intermetallic V8Pt in I4/mmm
functional: rMS-RPBEl
atomic volume: 13 A^3/atom

C4H15B11Br6Sn in P-1
functional: r2SCAN+rVV10
atomic volume: 13 A^3/atom

ordered In0.875Ga0.125Sb in P-4m2, -0.8% strain applied along the [110] axis
functional: DFT-LDA
atomic volume: 33 A^3/atom

indium tin nitride In2SnN in P6_3/mmc
functional: r2SCAN meta-GGA
atomic volume: 20 A^3/atom

LaSm3N4 in Pm-3m
functional: PET-OMat-S (machine-learned potential)
atomic volume: 17 A^3/atom

Sc6ZrNb in Pmm2
functional: r2SCAN meta-GGA
atomic volume: 23 A^3/atom

lead gallium oxide Pb2Ga2O5 in Immm
functional: GGA-PBEsol
atomic volume: 21 A^3/atom

Sc5AsTe4 in Immm
functional: r2SCAN meta-GGA
atomic volume: 25 A^3/atom